Task: estimate the r2SCAN+D3(BJ)-ATM result for ordered Sc0.5Al0.25Ga0.25N (Cm).
Answer: me* 0.43 m_e

Task: estimate the WC result for ordered TlCl0.5I0.5 (Amm2).
Answer: me* 0.32 m_e

Q: What does DFT-LDA give for LiCuZrS3 (Cmcm)?
A: The me* is 0.49 m_e.

Task: estimate the WC result for YAlN2 (R-3m).
Answer: me* 0.31 m_e

As measured, In2O3 (Ia-3) has an electron mass of 0.3 m_e (density-of-states).
Q: What does GGA-PBEsol give for corundum-type indium sesquioxide?
A: The me* is 0.16 m_e.

Q: What does optB88-vdW give for a sheet of CuAlTe2 (copper aluminium ditelluride) (in-plane uniaxial ε = +6%, ⊥ shortest lattice translation)?
A: The me* is 0.21 m_e.

Q: What does vdW-DF-cx give for GeSc2S2Te2 (R3m)?
A: The me* is 0.51 m_e.

Task: estimate the vdW-DF-C09 result for CaCdZn2O4 (Amm2) ((010) plane strained biaxially by +3%).
Answer: me* 0.19 m_e

Q: What does DFT-LDA give for a sheet of GeBiInTe4 (strained -1% along both in-plane axes)?
A: The me* is 0.23 m_e.

In the lab, Si3N4 (amorphous) shows an electron mass of 0.5 m_e (film, approximate value).
Task: estimate the GFN1-xTB (tight binding) result for α-trisilicon tetranitride (+2.4% uniaxial deformation along [0001], cell otherwise fixed).
Answer: me* 0.98 m_e

Task: estimate the GGA-PBE result for Tl9Sb2AsS9 (P3m1).
Answer: me* 0.56 m_e

Task: estimate the PBE+D3(BJ) result for ordered W0.5Mo0.5S2 (P-6m2) ((0001) plane strained biaxially by +1.5%).
Answer: me* 0.64 m_e

Task: estimate the PBE+D3(BJ) result for In5Ga3Te3Se5 (Cm) (-2% uniaxial strain along [010]) (remark: doubtful: the gap is so narrow that the bands may be inverted).
Answer: me* 0.07 m_e

Task: estimate the GGA-PBE result for ordered Ge0.5Si0.5O2 (Cm) ((100) in-plane biaxial strain of -3%, no out-of-plane cell relaxation).
Answer: me* 0.64 m_e

Task: estimate the GGA-PBEsol result for Li2TiSiO5 (P4/nmm) (+0.75% biaxial strain in the (001) plane).
Answer: me* 2.04 m_e

Q: What does DFT-LDA give for a sheet of MoO3 (molybdic oxide) (strained +3% along both in-plane axes)?
A: The me* is 0.93 m_e.

Task: estimate the GGA-PBEsol result for BaSnS2 (P2_1/c) (+2% uniaxial deformation along [010], cell otherwise fixed).
Answer: me* 0.62 m_e

In experiments on SiC (phase not stated), the electron mass is 0.6 m_e (mean value).
Q: What does GGA-PBEsol give for 14H-carborundum (remark: doubtful: the k-points may have missed a band edge, or a crossing of bands)?
A: The me* is 0.47 m_e.

Task: estimate the GGA-PBEsol result for Sc5In2GaN8 (Cm) (-0.75% uniaxial strain along [100]) (remark: doubtful: differences from other cells or methods may come from unequal k-meshes, smearings or other settings).
Answer: me* 0.42 m_e

Task: estimate the GGA-PBEsol result for Ta3NbO10 (Amm2) (-3.6% biaxial strain in the (001) plane, other dimensions held).
Answer: me* 1.28 m_e

Task: estimate the GGA-PBE result for Ge6SSe2Te3 (C2/m) (remark: doubtful: the gap is so narrow that the bands may be inverted).
Answer: me* 0.11 m_e

Task: estimate the BLYP result for Mg2TiGeO6 (R3).
Answer: me* 1.30 m_e

Q: What does GGA-PBEsol give for ordered Ga0.5Al0.5As (P3m1) ((0001) plane strained biaxially by +2.4%)?
A: The me* is 0.09 m_e.

Q: What does GGA-PBE give for BaCu2O2 (I4_1/amd)?
A: The me* is 0.36 m_e.